Calculations on AgGaTeS (#24) with B1WC (remark: doubtful: it includes the strain energy of another functional's geometry) yield an energy of mixing from AgGaS2 and AgGaTe2 in the I-42d structure of 38.93 meV/atom.